crystal	space group	system	method	remark	result
In	I4/mmm	+1.5% biaxial strain in the (100) plane	PET-OMat-S (machine-learned potential)	-	strain energy 2.450 meV/atom; mean in-plane normal stress in the tension-positive convention 0.895 GPa
MgHg4S4Se	R3m, rhombohedral	biaxially strained by +0.8% in the (0001) plane	r2SCAN+D3(BJ)	-	strain energy 0.932 meV/atom; mean in-plane normal stress in the tension-positive convention 0.730 GPa
Li2H4O2BrI	Pmm2, orthorhombic	+1% strain along [001], no Poisson relaxation	GGA-PBEsol	-	strain energy 0.068 meV/atom; uniaxial stress (tension positive) 0.482 GPa
LaPtSbO6	P312, trigonal	biaxially strained by -0.8% in the (0001) plane	GGA-PBEsol	-	strain energy 1.356 meV/atom; mean in-plane normal stress in the tension-positive convention -1.965 GPa
YAlF6	Fm-3m, cubic	biaxially strained by +1.5% in the (001) plane	BLYP	-	strain energy 5.250 meV/atom; mean in-plane normal stress in the tension-positive convention 3.286 GPa
CaGe3S4	Pm, monoclinic	biaxially strained by -2.4% in the (010) plane	r2SCAN+rVV10	-	strain energy 6.340 meV/atom; mean in-plane normal stress in the tension-positive convention -2.132 GPa
AuSn2	R-3m, rhombohedral	+2.25% [11-20]/[0001] shear strain	HSE	doubtful	strain energy 0.682 meV/atom; shear component of the stress tensor 0.392 GPa
MnP-type PdSi	Pnma, orthorhombic	biaxially strained by -3.6% in the (100) plane	PET-OMat-S (machine-learned potential)	-	strain energy 25.07 meV/atom; mean in-plane normal stress in the tension-positive convention -7.640 GPa
KTaAs2	I-42d, tetragonal	biaxially strained by +1.6% in the (001) plane	r2SCAN+SOC	-	strain energy 1.782 meV/atom; mean in-plane normal stress in the tension-positive convention 0.535 GPa
CaMgZn2Al	I-4m2, tetragonal	biaxially strained by -1.5% in the (001) plane	r2SCAN+D3(BJ)-ATM	doubtful	strain energy 2.830 meV/atom
BaSnF6	R-3m, rhombohedral	ε_[11-20] = +2%, uniaxial	GGA-PBEsol	-	strain energy 1.072 meV/atom; uniaxial stress (tension positive) 1.117 GPa
YScInN3	P3m1, trigonal	biaxially strained by -2% in the (0001) plane	GGA-PBEsol	-	strain energy 13.87 meV/atom; mean in-plane normal stress in the tension-positive convention -8.840 GPa
Pb3O4	Pbam, orthorhombic	ε_[010] = +1.5%, uniaxial	r2SCAN+rVV10	-	strain energy 1.160 meV/atom; uniaxial stress (tension positive) 1.447 GPa
Ga3AlP2Sb2	R3m, rhombohedral	ε_[11-20] = -1.2%, uniaxial	r²SCAN	-	strain energy 0.948 meV/atom; uniaxial stress (tension positive) -1.106 GPa
tetragonal SiS2	I-42d, tetragonal	biaxially strained by +1.6% in the (001) plane	MS-PBEl	-	strain energy 0.911 meV/atom; mean in-plane normal stress in the tension-positive convention 0.444 GPa
Tl2PdCl3Br	Amm2, orthorhombic	ε_[001] = +0.8%, uniaxial	r²SCAN	-	strain energy 0.100 meV/atom; uniaxial stress (tension positive) 0.126 GPa
Mg3Te2S	Cc, monoclinic	biaxially strained by -1.5% in the (001) plane	GGA-PBEsol	-	strain energy 3.045 meV/atom; mean in-plane normal stress in the tension-positive convention -1.125 GPa
Ge3Si	Pmma, orthorhombic	biaxially strained by +1.5% in the (010) plane	r²SCAN	-	strain energy 5.605 meV/atom; mean in-plane normal stress in the tension-positive convention 2.656 GPa
B2PAs	Pmc21, orthorhombic	biaxially strained by +1.2% in the (001) plane	PET-OMat-S (machine-learned potential)	-	strain energy 4.377 meV/atom; mean in-plane normal stress in the tension-positive convention 4.426 GPa
cubic antiperovskite Ca3SnO	-	+1.5% (111) biaxial strain, out-of-plane dimension fixed	rev-vdW-DF2	-	strain energy 4.541 meV/atom; mean in-plane normal stress in the tension-positive convention 2.083 GPa
HfZr2Ru3	P4/mmm, tetragonal	ε_[001] = -4.5%, uniaxial	MACE-MPA-0 (machine-learned potential)	-	strain energy 34.00 meV/atom; uniaxial stress (tension positive) -14.41 GPa
CuIn2AsSe2	I-4m2, tetragonal	biaxially strained by +3% in the (001) plane	WC	-	strain energy 8.351 meV/atom; mean in-plane normal stress in the tension-positive convention 1.675 GPa
InGa2AlP4	P-4m2, tetragonal	biaxially strained by +1% in the (001) plane	TM	-	strain energy 2.887 meV/atom; mean in-plane normal stress in the tension-positive convention 1.354 GPa
γ-TiCu	P4/nmm	+1.2% biaxial strain in the (100) plane	PET-OMAD-S (machine-learned potential)	-	strain energy 1.960 meV/atom; mean in-plane normal stress in the tension-positive convention 1.797 GPa
1T-SnSe2	-	ε_[11-20] = +1.5%, uniaxial	r2SCAN+rVV10	-	strain energy 1.753 meV/atom; uniaxial stress (tension positive) 1.408 GPa
Sc3AlN4	I4/mmm, tetragonal	+1% (001) biaxial strain, out-of-plane dimension fixed	r²SCAN	-	strain energy 3.052 meV/atom; mean in-plane normal stress in the tension-positive convention 4.836 GPa
half-Heusler ZrRhBi	-	+2% (001) biaxial strain, out-of-plane dimension fixed	r²SCAN	-	strain energy 15.86 meV/atom; mean in-plane normal stress in the tension-positive convention 5.528 GPa
Mg3Cu2In	P4/mmm, tetragonal	biaxially strained by +1.5% in the (001) plane	PET-MAD-S 1.6 (machine-learned potential)	-	strain energy 1.392 meV/atom; mean in-plane normal stress in the tension-positive convention 0.823 GPa
Sc2InAlN4	C2/m, monoclinic	ε_[100] = -0.8%, uniaxial	GGA-PBEsol	-	strain energy 0.839 meV/atom; uniaxial stress (tension positive) -2.906 GPa
Co7Al	Fm-3m	-0.75% uniaxial strain along [001]	MEAM (force field)	-	strain energy 0.233 meV/atom; uniaxial stress (tension positive) -0.827 GPa
CaMg2Sb2	P-3m1	+1% uniaxial strain along [11-20]	SG4	-	strain energy 0.555 meV/atom; uniaxial stress (tension positive) 0.657 GPa
Hg2GeSiAs4	I-4, tetragonal	ε_[001] = +2%, uniaxial	B1WC	-	strain energy 1.611 meV/atom; uniaxial stress (tension positive) 1.143 GPa